Computed values

When hafnium nickel arsenide (HfNi4As2) [#136] (r2SCAN structure) is calculated with DFT-HSE06, the v_F (Fermi-surface average) is 4.17 ×10⁵ m/s.

We ran DFT-r2SCAN on rhodium arsenide (Rh2As) [#225] (r2SCAN structure) and found that its v_F (Fermi-surface average) is 8.39 ×10⁵ m/s.

We ran DFT-HSE06 on BaPtCd2 intermetallic [#63] (r2SCAN structure, axes a < c < b) and found that its v_F (Fermi-surface average) is 6.87 ×10⁵ m/s.

When CaCu5-type SrCu5 [#191] (r2SCAN structure) is calculated with DFT-r2SCAN, the v_F (Fermi-surface average) is 7.51 ×10⁵ m/s.

When hafnium copper silicide (HfCuSi) [#62] (r2SCAN structure, axes b < a < c) is calculated with r2SCAN with spin–orbit coupling, the v_F (Fermi-surface average) is 4.13 ×10⁵ m/s.

When Ba3Ga2Al3 intermetallic [#194] (r2SCAN structure) is calculated with DFT-HSE06, the v_F (Fermi-surface average) is 5.01 ×10⁵ m/s.

We ran r2SCAN with spin–orbit coupling on Pd2As [P-62m] (r2SCAN structure) and found that its v_F (Fermi-surface average) is 4.82 ×10⁵ m/s.

We ran r2SCAN with spin–orbit coupling on titanium iridium germanide (TiIrGe) [#62] (r2SCAN structure, axes b < a < c) and found that its v_F (Fermi-surface average) is 2.21 ×10⁵ m/s.

When Pd2Ga [Pnma] (r2SCAN structure, axes b < a < c) is calculated with DFT-HSE06, the v_F (Fermi-surface average) is 7.43 ×10⁵ m/s.

When BaIr2In9 intermetallic [#191] (r2SCAN structure) is calculated with DFT-PBEsol, the v_F (Fermi-surface average) is 6.55 ×10⁵ m/s.

We ran DFT-r2SCAN on niobium ruthenium boride (NbRuB) [#51] (r2SCAN structure, axes b < c < a) and found that its v_F (Fermi-surface average) is 3.35 ×10⁵ m/s.

When Zr5Sb3P [#193] (r2SCAN structure) is calculated with DFT-HSE06, the v_F (Fermi-surface average) is 4.08 ×10⁵ m/s.

We ran r2SCAN with spin–orbit coupling on zirconium antimonide (Zr2Sb) [#139] (r2SCAN structure) and found that its v_F (Fermi-surface average) is 4.63 ×10⁵ m/s.

When michenerite (BiPdTe) (r2SCAN structure) is calculated with DFT-HSE06 (remark: without dispersion, so weakly bound layers or chains may lie too far apart), the v_F (Fermi-surface average) is 5.80 ×10⁵ m/s.

We ran DFT-HSE06 on scandium iron boride (ScFeB4) [#55] (r2SCAN structure, axes c < a < b) and found that its v_F (Fermi-surface average) is 3.89 ×10⁵ m/s.

We ran DFT-r2SCAN on hafnium copper antimonide (Hf5CuSb3) [#193] (r2SCAN structure) and found that its v_F (Fermi-surface average) is 4.46 ×10⁵ m/s.

When Pt5ZnAs [P4/mmm] (r2SCAN structure) is calculated with LAK, the v_F (Fermi-surface average) is 5.86 ×10⁵ m/s.

We ran DFT-PBEsol on LuRh4B4 [P42/nmc] (r2SCAN structure) and found that its v_F (Fermi-surface average) is 3.76 ×10⁵ m/s.

When ScAg4 [I4/m] (r2SCAN structure) is calculated with r2SCAN with spin–orbit coupling, the v_F (Fermi-surface average) is 6.42 ×10⁵ m/s.

When rock-salt lutetium monosulfide (r2SCAN structure) is calculated with LAK, the v_F (Fermi-surface average) is 10.5 ×10⁵ m/s.

We ran DFT-HSE06 on lanthanum iridium germanide (LaIrGe3) [#107] (r2SCAN structure) and found that its v_F (Fermi-surface average) is 7.35 ×10⁵ m/s.

When zirconium copper silicide (Zr2CuSi4) [#63] (r2SCAN structure, axes c < a < b) is calculated with DFT-PBEsol, the v_F (Fermi-surface average) is 5.16 ×10⁵ m/s.

We ran LAK on ZrIr [Cmcm] (r2SCAN structure, axes a < c < b) and found that its v_F (Fermi-surface average) is 6.52 ×10⁵ m/s.

When rubidium telluride (RbTe6) [#15] (r2SCAN structure, axes b < a < c) is calculated with DFT-r2SCAN (remark: without dispersion, so weakly bound layers or chains may lie too far apart), the v_F (Fermi-surface average) is 13.3 ×10⁵ m/s.